1. La<sub>3</sub>NpP<sub>2</sub>N<sub>8</sub> (P-3m1): r2SCAN field gradient Vzz (P) -3.67 ×10²¹ V/m², field gradient's asymmetry (P) 0.00